We ran DFT (PBEsol) on Lu2MgO4 (I4/mmm, No. 139) (remark: doubtful) and found that its hole mass (harmonic mean over directions) is 1.281 m_e. When ReSSe (P6_3mc, No. 186) is calculated with PBE+D3(BJ), the density of states within about 0.2 eV of the Fermi level is 0.728 states/eV per atom.